{"compound": "GdPd2O4", "space_group": "I41/a", "method": "HSE", "largest local spin magnetic moment μ_spin [Bohr magnetons]": 6.942}
{"compound": "Co2Ga2Sn", "space_group": "P-3m1", "method": "HSE", "remark": "doubtful: it includes the strain energy of another functional's geometry", "heat of formation [eV per atom]": 0.1}
{"compound": "SrCuMnSe3(110) surface", "space_group": "Cmcm", "system": "7.5 Å thick film", "method": "MACE-MPA-0 (machine-learned potential)", "E_surf [J/m^2]": 0.4}
{"compound": "CsAuZnSe2", "space_group": "Cmme", "method": "rev-vdW-DF2", "shear modulus (VRH average) [GPa]": 10.65, "Young's modulus E in the Hill approximation [GPa]": 27.80, "Hill-averaged Poisson ratio": 0.306}